Formula, Case, Functional, Remark, Vibrational frequency in the harmonic approximation [cm^-1]
α-cristobalite SiO2(101) with 4.9 single silanols per nm², "band of the skeletal bend at CH bonded to two C and Ru (mixed with the antisymmetric Ru-C stretch of CH bonded to two C and Ru; the higher in wavenumber of 2 such; one mode per cell) at the reacting site after the step Ru(chd)(CO)3 → Ru(chd)(CO)2* + CO (chd = 1,3-cyclohexadiene), 1.6 nm² cell", r2SCAN+rVV10, such values missed their lab check in r2SCAN+rVV10; the product may have lower forms, 635